Si2GeO6 (C222) | B3LYP (remark: doubtful: it includes the strain energy of another functional's geometry) | E_mix (ref. SiO2 and GeO2, both P6222) 3.174 meV/atom